formula & system & theory & remark & highest zone-center optical phonon (40-atom cell, no LO-TO splitting) [cm-1] \\
\hline
perovskite BaTiO₃ with 4 Ba replaced by Y and 4 Ti by Al in a supercell of 8 formula units & P1, one SQS, σij = 0 & GGA-PBEsol & not checked against measurements & 795 \\